{"formula": "2-atom Ni cluster on the bare RuO2(110) surface", "case": "most stable 3D or vertical isomer", "xc": "GGA-PBEsol", "remark": "the slab's magnetism may be an artefact", "shortest Ni-Ni distance in the cluster [Å]": 2.13, "distance to the nearest surface O atom [Å]": 1.84, "Q_Bader of the cluster [e]": 0.61, "net Hirshfeld spin moment of the cluster [μB]": 1.8, "cluster–support adhesion energy, E_adh (gas-phase cluster fixed in the adsorbed geometry as reference, positive for binding) [eV]": 2.87}
{"formula": "supported Ni_6 cluster on 1L PtSe2 (1T polytype)", "case": "most stable 3D or vertical isomer", "xc": "r²SCAN+rVV10", "shortest Ni-Ni distance in the cluster [Å]": 2.29, "distance to the nearest surface Se atom [Å]": 2.27, "Q_Bader of the cluster [e]": 1.00, "net Hirshfeld spin moment of the cluster [μB]": 3.5, "cluster–support adhesion energy, E_adh (gas-phase cluster fixed in the adsorbed geometry as reference, positive for binding) [eV]": 5.95}